* PtAl3 intermetallic (space group Pnma), (0 1 0) surface, 11.5 Å thick: r2SCAN+rVV10 surface energy γ 1.73 J/m^2
* PbSe2 (space group I4/mcm): HISS calculated widest gap in the density of states around EF 0.544 eV, calculated HOMO-LUMO gap 0.544 eV
* Mg2AgGaSe4 (space group I-42m): HSE06 lowest photon energy hν with α ≥ 10 μm⁻¹ 3.625 eV, spectral reflectance at 589 nm 17.08 %, n at 589 nm 2.409, Im(ñ) at 589 nm 0.000, n at 193 nm 2.574, Im(ñ) at 193 nm 1.538
* lithium sodium fluoride LiNa2F4 (space group Fd-3m), indium substitutional on sodium (In(Na)), 12.5% In substitution: r²SCAN average DOS within approximately ±0.4 eV of the Fermi level 1.182 states/eV per atom
* NaO2Br (space group P21/c), neutral native oxygen interstitial (O(i)), 32-site supercell, all Δμ = 0 relative to the elemental phases: r²SCAN E_f -0.28 eV
* Sr3Ca4Zn (space group P4/mmm), neutral Ca-on-Sr antisite (site 1 of 2), 32-atom cell: HSE06 average DOS within approximately ±0.4 eV of the Fermi level 0.928 states/eV per atom
* iron niobium germanide FeNbGe2 (space group P4/nmm): PBEsol a 3.625 Å, lattice constant c 9.048 Å, crystal density 8.213 g/cm^3, mean distance to the closest neighbouring atom 2.541 Å, minimum distance between any two atoms 2.455 Å
* Ba4TeI4(0 1 0) surface (space group C2/m), 7.3 Å thick: PBEsol E_vac − EF 2.20 eV
* ZrV4Ru5 intermetallic (space group P4/mmm), neutral zirconium monovacancy (v(Zr)), cell size N_atoms = 40: r²SCAN average DOS within approximately ±0.4 eV of the Fermi level 1.142 states/eV per atom
* copper vanadium oxide Cu3V2O8, (001) thin film, approx. thickness 12 Å, S instead of the outermost O: optPBE-vdW E_vac − EF 5.85 eV
* 1T'-TaTe2 (space group C2/m), titanium substitutional on tantalum (Ti(Ta)) (site 1 of 2), 1 in every 9 substituted: r2SCAN+D3(BJ) ΔE_sub -0.86 eV
* PtAuAg2 intermetallic (space group C2/m): PET-MAD-S 1.6 (machine-learned potential) (remark: without LO-TO splitting) top zone-centre optical mode 174 cm⁻¹